DFT results

[RPBE//r2SCAN+rVV10] bulk solid AlF3 (R-3c), etch reaction AlF3(s) + PEt3(g) → AlF3(PEt3)(g) (remark: only r2SCAN+rVV10 has a lab check's verdict): overall reaction energy per atom removed = 0.46 eV
[RPBE//r2SCAN+rVV10] surface-fluorinated monoclinic ZrO2(-111) (F coverage: 18.0 atoms/nm²), reaction Zr* + 4 F* + 4 SiH4(g) → Zr vacancy + ZrH4(g) + 4 SiH3F(g) at a top Zr atom (originally bonded to 6 F; already out on the surface, 6.4 Å from its lattice site), after surface restructuring, in a cell of 1.33 nm² (remark: r2SCAN+rVV10 missed its lab check on which materials etch; the surface has many rebuilt forms, and lower ones may exist; the surface is metastable, as it has a lower form): overall reaction energy per atom removed = 6.13 eV